First-principles data

## orthorhombic Sc4AsTe3 [Cmmm, orthorhombic], (201)-oriented surface
r2SCAN meta-GGA results
work function: 3.39 eV

## rhombohedral Ga3Se [R-3m, rhombohedral], (10-17)-oriented surface
r2SCAN+rVV10 results
work function: 4.37 eV